{"formula": "Sn3InSb", "sg": "Cm", "xc": "r2SCAN+rVV10", "density [g/cm³]": 5.64, "energy above competing phases [meV/atom]": 30, "cohesive energy [eV/atom]": 3.22, "states at Fermi level [per eV per atom]": 0.00}